r2SCAN meta-GGA gives copper dialuminide (CuAl₂) (No. 140) (C16 structure, in shear on (110) along [001], other stresses relaxed) a volume strain ε_V under 1.4% applied shear strain of 0.0 %, a volume strain ε_V under 3.5% applied shear strain of 0.1 %, a volume strain ε_V under 7% applied shear strain of 0.2 %, a volume strain ε_V under 10.5% applied shear strain of 0.5 %, a volume strain ε_V under 14% applied shear strain of 1.0 % and a volume strain ε_V under 17.5% applied shear strain of 1.5 %.
GGA-PBEsol gives P diffusion along the Rh(111)/O-terminated α-quartz SiO₂(0001) coincidence interface (matched at 13:4 surface cells, rotated by 13.9°, SiO2 strained by -1.5% and -1.5%) (remark: the same calculation in r2SCAN missed its lab check; an idealized interface; metastable, as the host can rebuild around the defect) a segregation energy, E_seg, with respect to the most stable bulk site in Rh (negative for attraction) of -1.41 eV.
LAK on r2SCAN geometries gives Zn-doped SiGe (F-43m, 7.3×10²⁰ cm⁻³, 3.12% of Ge sites substituted) (ordered alloy, periodic array of neutral dopants, at the undoped r2SCAN lattice, no spin-orbit coupling) (remark: not checked against measurements) a root-mean-square matrix element for hole scattering by dopants, multiplied by the cell volume, at wavevector transfer 0.57 Å⁻¹ and 0.34 eV from the band edge of 150 eV Å³.
BEEF-vdW on rev-vdW-DF2 geometries predicts that an ordered monolayer of the phosphonic acid C8H19O3P (R-PO(OH)2 → RPO3H* + H*, R = octyl, H* on a surface anion) on bare α-Al2O3(1-102) (remark: not checked against measurements; a small difference, which magnifies errors; at one density or more, protons moved, so the layer isn't quite the equation's product) has an incremental reaction energy per added molecule (2.74 → 4.11 nm⁻², negative if exothermic) of -3.6 eV.
r2SCAN+rVV10 gives a surface Rh atom (bonded to 9 Rh, and to P of the adsorbate; 0.1 Å above the adsorbate-free surface's top heavy atom) beside intact adsorbed PCl3 on uncovered (111) face of rhodium (coverage 1.01 per nm²) (remark: at best metastable, as a reacted form is lower) a length of the shortest rhodium–rhodium bond of 2.68 Å, a maximum Rh–Rh bond length of 2.76 Å and a bond length between surface Rh and adsorbate P of 2.10 Å.
one-shot HSE06 on r2SCAN+rVV10 orbitals and geometries gives a free-standing (110) film of 4 cation layers cut from α-PbO2-type (Pbcn) GeO2 (indexed on a 4.3 × 5.3 × 4.8 Å cell, with 3 H2O taken up on each face per 33 Å² cell) (remark: this method missed its lab check; some molecules are loosely bound and turn easily; sensitive to the arrangement of H; the k-mesh can miss a band edge) a bulk-referenced ionization potential (average of the two surfaces) of 8.71 eV.
PBEsol ΔSCF on HSE06 geometries gives a Hf atom (bonded to 6 O at 2.02 to 2.16 Å; 2.3 Å from the defect's centre; 6.5 Å into the orthorhombic Hf0.5Zr0.5O2 from the interface) at an O vacancy (charge +2; 5.9 Å into the orthorhombic Hf0.5Zr0.5O2 from the interface) in a stack of orthorhombic Hf0.5Zr0.5O2(100) on amorphous SiO2 (remark: atoms' shifts narrowly missed their lab check; one small model of the interface; the alloy is an ordered stand-in; the frozen core made Hf's shifts 21% too large in test molecules) a Hf 4f core-level shift vs. the average line in pristine orthorhombic Hf₀.₅Zr₀.₅O₂ of 0.29 eV, a ΔE_IS(Hf 4f) relative to the mean line in defect-free o-Hf₀.₅Zr₀.₅O₂ of 0.32 eV and a final-state contribution to the Hf 4f core-level shift relative to the average line inside defect-free orthorhombic Hf₀.₅Zr₀.₅O₂ of -0.03 eV.
r2SCAN meta-GGA gives a self-supporting film (orientation (100), thickness 2.25 nm) of hafnium(III) nitride (HfN) (No. 225) (10 atomic layers, 300 K, current along [001]) (remark: not checked against measurements) a Sharvin conductance per unit width of 27.2 G₀/nm, an area-normalized ballistic conductance of 0.936 ×10¹⁵ S/m², a ballistic G/A as a fraction of the bulk value of 0.874 and a relative conductivity σ/σ_bulk (constant-τ approximation, same τ for both) of 0.781.
r2SCAN meta-GGA predicts that an O atom (bonded to 1 In and 3 Ga; to 1 In and 2 Ga without the defect; 2.77 Å from the defect) at interstitial H (charge -1; as a hydroxyl; nearest metals Ga at 2.4 Å, Ga at 2.6 Å, In at 2.6 Å, Ga at 2.7 Å and In at 3.0 Å) in amorphous indium gallium oxide with an atomic In:Ga ratio of 1:2 (remark: not checked against measurements; a learned potential made the glass; metals trap two of the electrons, and in HSE06 such forms are almost never as stable as charge +1; without the cell's charged background, about 0.2 eV higher per unit of positive charge; with the core hole its sign may differ) has an initial-state O 1s binding energy relative to the average for oxygen in the defect-free film of 0.28 eV and an initial-state O 1s core-level binding energy shift relative to the same atom in the defect-free structure of 0.07 eV.
PW6B95-D3(BJ)//ωB97X-D3(BJ) gives the gas-phase protolysis Sc(Me-amd)Cp2 + HCl → ScCp2Cl + HMe-amd (HMe-amd: N,N'-dimethylacetamidine, Me-amd: N,N'-dimethylacetamidinate) (remark: the same calculation in ωB97M-V missed its lab check on activation energies) a TS enthalpy at 298 K relative to separated reactants (singlet pathway, step 2 of 2) of -15.2 kJ/mol.
r2SCAN+rVV10 predicts that the reaction Ga(CH3)2* + H* → GaCH3* + CH4(g) (elimination from an adsorbed fragment; the group's CH3 leaves with the other site's H) at neighbouring atoms of two dimers in one row (Ge-Ga(CH3)2 and Ge-H) on otherwise passivated Si(001)-(2×1):H surface (2.36 nm² cell) has a saddle-point distance R(C···H) of the bond formed in the reaction of 1.49 Å, a saddle-point distance R(Ga···C) of the bond broken in the reaction of 2.17 Å, a saddle-point distance R(Ge···H) of the bond broken in the reaction of 1.93 Å and a lower bound on the imaginary barrier frequency ω‡ of 1246 1/cm.
r2SCAN meta-GGA predicts that S replacing N near the interface of SiO₂ on the polar GaN surfaces (3.9 Å into the GaN from interface 1, the Ga face, (0001), of GaN against SiO2) (remark: one site in one model; shallow levels aren't counted) has an equilibrium defect charge state across the full band gap of GaN of 1 e.
HSE06 hybrid DFT predicts that the v_As–Sn_Ga pair in gallium monoarsenide (GaAs) (net spin 0 μB at charge +2 and 1 μB at charge +1) (remark: one charge is never the lowest (negative U)) has a charge-state transition level (+2/+1) referenced to the VBM of 0.72 eV and a charge-state transition level (+2/+1) under the CBM of 0.63 eV.
RPBE//rev-vdW-DF2 gives Ru(dmbd)(CO)₃* → Ru(CO)₃* + dmbd* on Ru(101̄5) + 5.9 NH/nm² (1.69 nm² cell, dmbd: 2,3-dimethylbutadiene) (remark: the layer rearranges into a higher form than its reference, and a lower one may exist; the search may have missed a lower arrangement of the layer; the clean surface was searched harder than the layer) a TS energy shift, covered minus clean surface, gas-referenced of 1.52 eV.
r2SCAN meta-GGA gives an In atom (bonded to 5 O; to 6 O without the defect; 3.03 Å from the defect) at an O vacancy with one H 3.5 Å away (charge -1; as H on metal; the missing O was bonded to 3 In and 1 Zn; the metals nearest to the vacant site are Zn at 1.5 Å, Zn at 1.7 Å, Zn at 1.8 Å, Zn at 2.4 Å and Zn at 3.2 Å) in amorphous InGaZnO4 (remark: not checked against measurements; a learned potential made the glass; metals trap two of the electrons, and in HSE06 such forms are almost never as stable as charge +1; includes a lasting rearrangement of the glass; without the cell's charged background, about 0.2 eV higher per unit of positive charge; with the core hole its sign may differ) an initial-state In 1s binding energy relative to the average for indium in the defect-free film of -0.03 eV and an initial-state In 1s core-level binding energy shift relative to the same atom in the defect-free structure of 0.06 eV.
GGA-PBEsol predicts that manganese hopping between interstitial positions in 3C-carborundum (path: the lowest for long-range travel, charge +1) (remark: a change of spin could lower the barrier; not checked against measurements) has a diffusion barrier of 2.79 eV, an activation volume for migration (positive when the barrier increases with pressure) of 7.4 Å³, a minimum ∂E_m/∂ε_biax over orientations, (001) plane, tensile strain positive of -145 meV/%, a highest slope of migration energy vs. tensile biaxial strain in the (001) plane among hop orientations of -112 meV/%, a smallest signed change in migration barrier per unit tensile strain over all orientations, uniaxial stress along [110] of -183 meV/% and a maximum strain derivative of the migration barrier over orientations, uniaxial stress along [110] (tensile strain positive) of 29 meV/%.
GGA-PBEsol predicts that V_AlV_Li in LiAl₃ (No. 221) (remark: the same calculation in r2SCAN missed its lab check on diffusion in compounds; its lowest form is 2 × Li vacancy plus Li on Al's site) has an activated-state energy for the defect jump, measured from the unreconstructed structure of 0.45 eV.
HISS gives the v_C–N_C pair in carbon (C) (No. 227) (net spin 2 μB at charge -1 and 1 μB at charge -2) (remark: this method missed its lab check) a charge-state transition level (-1/-2) referenced to the VBM of 5.41 eV and a charge-state transition level (-1/-2) under the CBM of 0.61 eV.
r2SCAN+rVV10 predicts that a gain peak (mostly the O-H stretch of hydrogen-bonded OH bonded to Si) in the infrared difference spectrum (after less before, reacting groups only, field normal to the surface, 20 cm-1 line width) of the step O-H* + Hf(OEt)4 → O-Hf(OEt)3* + EtOH on α-cristobalite SiO2(101) with 4.9 single silanols per nm² (1.6 nm² cell) (remark: such values missed their lab check in r2SCAN+rVV10; the product may have lower forms) has a harmonic wavenumber of 3079 1/cm.
DD-r2SCAN predicts that a Ti_Y center in cubic yttrium sesquioxide (No. 206) (on the Y site with 6 O neighbours at a mean 2.28 Å, net spin 0 μB at charge +1 and 1 μB at charge 0) (remark: from an extrapolated curve; such barriers missed their lab check, and real ones can be far lower) has an E_b,n (classical, CC diagram, q = +1 before capture) of 0.35 eV.
r2SCAN ΔSCF predicts that Y on Hf's site next to a vacancy of O in HfZrO4 (Pc) (polar orthorhombic phase, Hf and Zr in alternate (001) planes, charge -1, on the O site with 2 Hf at 2.12 to 2.24 Å and 2 Zr at 2.15 to 2.26 Å, atom: Hf with 6 O at 2.04 to 2.28 Å, 2.3 Å from the defect) (remark: such values missed their lab check, which had only other elements; the frozen core may make Hf's shifts 10 to 20% too large) has a Hf 4f core-electron binding energy shift (ΔCEBE) relative to the pristine lattice of -0.76 eV, a Hf 4f BE shift due to initial-state effects, relative to the perfect lattice of -0.41 eV and a final-state contribution to the Hf 4f core-level shift relative to the perfect crystal of -0.35 eV.
binary-encounter-Bethe (BEB) theory on G0W0 levels//ωB97X-D3(BJ) gives gaseous TeBr (name: tellurium monobromide) (remark: not checked against measurements) an electron-impact total ionization cross section (TICS) at 10 eV of 0.502 Å², an electron-impact total ionization cross section (TICS) at 12 eV of 1.40 Å², an electron-impact total ionization cross section (TICS) at 15 eV of 3.39 Å², an electron-impact total ionization cross section (TICS) at 20 eV of 5.89 Å², an electron-impact total ionization cross section (TICS) at 30 eV of 8.69 Å² and an electron-impact total ionization cross section (TICS) at 50 eV of 10.1 Å².
PBEsol ΔSCF on r2SCAN+rVV10 geometries predicts that an O atom (bonded to 3 Al of the surface) of reacted N2O (split into N2 (with no bond to the surface) and O (on Al)) on uncovered (111) face of aluminum (coverage 0.91 per nm²) (remark: its lab check passed, but had no case like this; other products may be lower) has an O 1s binding energy (referenced to the Fermi level, calibrated to one measured line) of 531.05 eV.
r2SCAN ΔSCF gives an In atom (with a share of the trapped electrons; neighbours O at 2.18, 2.18, 2.28 and 2.34 Å; nearest metal In at 3.16 Å; 2.04 Å from the defect) at an O vacancy (charge 0; the missing O was bonded to 3 In and 1 Zn; nearest metals In at 2.0 Å, Zn at 2.4 Å, In at 2.5 Å, In at 2.5 Å and In at 3.0 Å) in amorphous In-Ga-Zn oxide (In:Ga:Zn = 1:3:6) (remark: not checked against measurements; a learned potential made the glass; it may ionize in a larger cell) an indium 3d core-level binding energy minus its mean value in the film without defects of -0.57 eV.
HISS gives interstitial O close to the interface of Al₂O₃ on the Ga-terminated (001) surface of GaAs (0.5 Å into the GaAs from interface 2, the lower cation-terminated (001) face of GaAs against Al2O3, bonded to 1 As + 1 Ga at charge 0, bonded to 1 Al + 2 Ga at charge -2) (remark: one site in one model; one charge is only metastable; its depth differs with its charge; the same calculation in HSE06 missed its lab check) an ε(0/-1) − E_VBM, GaAs of 2.08 eV.
r2SCAN+rVV10 on rescaled r2SCAN geometries gives a Cᵢ center in Ta₄N₅ (No. 87) (most stable site, C next to 1 N, host N displaced off the lattice sites, C taken from diamond) (remark: not checked against measurements) a dissolution energy neglecting zero-point vibrations of 3.01 eV.
HSE06//r2SCAN+rVV10 predicts that the removal of one surface atom as GeI(g) on initially bare Ge(100), with buckled dimers (p(2×2)), after adsorbing 12.5 I per nm² (1.28 nm² cell) (remark: not checked against measurements; a lower structure may exist; a rebuilt layer, which a real surface needn't reach; an upper bound; may include the layer's own relaxation) has an energy required for removal at the least strongly held site found, any ligands being taken from the surface of 1.80 eV.
r2SCAN+rVV10 gives an O atom (in C12H9Co2O6; bonded to C; one of 3 alike) of reacted dicobalt hexacarbonyl tert-butylacetylene (split into C12H9Co2O6 (on N and Si) and H (on N)) on clean β-Si₃N₄(0001) slab (coverage 0.67 per nm²) (remark: the surface is metastable, as it has a lower form; other products may be lower) a bond distance R(O–C) of 1.14 Å and a vertical offset Δz from the highest non-H atom of the pre-adsorption surface of 4.6 Å.
r2SCAN with half a core hole gives an O atom (neighbours Zn at 2.00 Å (which has 4 O), Zn at 2.08 Å (6 O), In at 2.11 Å (5 O), In at 2.16 Å (5 O); 2.46 Å from the defect) at an O vacancy (charge +2; the missing O was bonded to 2 In and 1 Zn; nearest metals In at 2.3 Å, Zn at 2.6 Å, Zn at 2.8 Å, In at 2.9 Å and Zn at 3.2 Å) in amorphous multicomponent oxide with In, Ga and Zn cations in a mole ratio of 2:1:2 (remark: such values missed their lab check; a learned potential made the glass) an O K-edge absorption onset shift relative to the same atom without the defect of -0.71 eV and an O K-edge XAS centroid shift vs. the same atom in the defect-free structure of -0.49 eV.
rev-vdW-DF2 predicts that an ordered monolayer of the carboxylic acid C11H5F17O2 (R-COOH → RCOO* + ½ H2, R = 1H,1H,2H,2H-perfluorodecyl) on clean Pd(111) single-crystal surface (2.54 molecules per nm², 1 per cell) (remark: r2SCAN+rVV10's magnetism here may be an artefact; without spin, though the layer may be magnetic) has a number of tail bonds in the gauche conformation of 1 per cell, an avg. no. of bonds to substrate of 2 per molecule and an average O–Pd bond length (molecule–surface) of 2.10 Å.
r2SCAN+rVV10 on r2SCAN geometries gives (100) cleavage of TiRu (No. 221) (cut between atomic planes 1.53 Å apart, with Ti outermost on one side and Ru on the other) (remark: not checked against measurements; r2SCAN probably overstates the clean faces' magnetism) a relaxed work of separation W_sep in the 1×1 surface cell (both surfaces combined) of 6.94 J m-2, an unrelaxed work of separation (both surfaces combined) of 7.60 J m-2 and an ideal cleavage strength (rigid separation, estimated at the opening where the r2SCAN stress peaks) of 45.4 GPa.
r2SCAN-D4/SMD//B3LYP-D4 gives the cleavage of the Ge-H bond of Ge(GeH₃)₃-H (a cluster model of germanium) by HF₂⁻ with NH₄⁺ in aqueous solution (3 further explicit waters, etchant at 1 mol/L, its parts already together, direct path with no adduct) (remark: this method missed its lab check) a Gibbs energy change ΔG for forming the prereaction complex from the separated reactants at 25 °C of 18.9 kJ/mol, a G(TS) − ΣG(isolated reactants) at 25 °C for Ge–F formation and Ge–H scission with H transfer of 121.2 kJ/mol and a ΔG of the product complex vs. separated reactants (25 °C) of 20.5 kJ/mol.